Computed values

1. cubic IrRu3 (No. 221): LDA (remark: doubtful: it includes the strain energy of another functional's geometry) mixing enthalpy (reference states: Ir and Ru, both in space group Fm-3m) -67.89 meV atom⁻¹